| Formula | Symmetry | Method | Result | experiment |
|---|---|---|---|---|
| CsHfS2 | R-3m | PBE | V/N 25.0 Å³ per atom | - |
| LuPdZn | P-62m | r2SCAN | total magnetic moment per atom 0.00 μB per atom | - |
| AcHfO3 | Pm-3m, cubic | r2SCAN | smallest eigenvalue of the plasma frequency tensor 4.91 eV; solar absorptance α_s (flat surface) 28 %; luminous transmittance T_lum at a film thickness of 20 nm 87 % | - |
| TiAuGa | F-43m | r2SCAN | V/N 18.4 Å³ per atom | - |
| fresnoite-type Ba2TiGe2O8 | P4bm, tetragonal | r2SCAN | density 4.80 g/cm^3; signed distance to the hull of all other phases (positive above) 9 meV atom⁻¹; E_coh per atom 5.71 eV/atom | density = 4.89 g/cm³ (fresnoite type, powder, X-ray) |
| InGa2AlSb4 | Pmn2_1, orthorhombic | r2SCAN+rVV10 | V/N 30.1 Å³ per atom | - |
| TmZn3 | Pnma, orthorhombic | r2SCAN | density 8.73 g/cm^3; signed distance to the hull of all other phases (positive above) -10 meV atom⁻¹; total DOS at the Fermi energy 0.39 per eV per atom | - |
| Zr3P2Te2 | R-3m, rhombohedral | r2SCAN+rVV10 | charge-current spin polarization P_j (majority spin positive) 0.0 %; rms Fermi velocity 4.91 10⁵ m/s; minimum plasma frequency over all directions 0.49 eV; resistivity scaling figure of merit ρ_0 × λ 25.9 10⁻¹⁶ Ω m²; resistivity × electron MFP, best axis 17.5 10⁻¹⁶ Ω m²; resistivity scaling figure of merit ρ_0 × λ (worst axis) 597.5 10⁻¹⁶ Ω m² | - |
| LiNbMoO6 | R3, rhombohedral | DD-r2SCANH with spin-orbit coupling | DD-r2SCANH minimum direct gap minus fundamental gap 0.05 eV | - |
| KLaTe2 | R-3m, rhombohedral | r2SCAN+rVV10 | density 4.69 g/cm^3; E_coh per atom 4.28 eV/atom | - |
| Hf3Nb3H | Pmm2, orthorhombic | r2SCAN | signed distance to the hull of all other phases (positive above) 69 meV atom⁻¹; total DOS at the Fermi energy 1.11 per eV per atom | - |
| LaBi2S4Br | C2/m, monoclinic | r2SCAN, of the electrons alone | Δn 0.314; index of refraction 2.959 | - |